Computed values

Q: What does r2SCAN meta-GGA give for a neutral carbon vacancy in rhombohedral Ti3NbCN3 (space group R3m, #160) (relative to the pure elements, supercell of 32 atoms) (remark: doubtful: it includes the strain energy of another functional's geometry)?
A: The E_form is 1.2 eV.

Task: estimate the HSE06 hybrid DFT result for a two-dimensional (2D) nanosheet of rhombohedral Sb2Se3 (3L).
Answer: computed minimum direct energy gap 0.516 eV
As measured, bulk Sb2Se3 (orthorhombic, Pnma) has a smallest direct gap of 1.17 eV (298 K).

Task: estimate the DFT-LDA result for a (110)-oriented zinc-blende InP surface (space group F-43m, #216) (film 12.5 angstroms in thickness).
Answer: ionisation energy 5.3 eV
Experiment gives it an ionisation energy of 5.69 eV (zincblende, (110) face, 300 K, photoemission).

Q: What does DFT (PBEsol) give for the (100) surface of Y3Ru (space group Pnma) (7.2 Å film)?
A: The work function Φ is 2.6 eV.

Q: What does PBEsol+D3(BJ) give for orthorhombic CdCuGe (space group Ima2, #46)?
A: The near-Fermi-level density of states (DOS, window half-width ≈ 0.4 eV) is 0.347 states/eV per atom.

Task: estimate the DFT (PBEsol) result for a neutral indium vacancy in rhombohedral ScInO3 (space group R32, #155) (relative to the pure elements, supercell of 40 atoms).
Answer: E_form 8.4 eV

Task: estimate the DFT (PBE) result for a (001)-oriented CrB-type CaSi surface (film 3.9 angstroms in thickness).
Answer: work function Φ 2.8 eV

Q: What does r2SCAN meta-GGA give for a two-dimensional (2D) nanosheet of rhombohedral LaYGeI2 (space group R3m, #160) (1-layer) (remark: doubtful: it includes the strain energy of another functional's geometry)?
A: The formation energy is -1.6 eV atom⁻¹.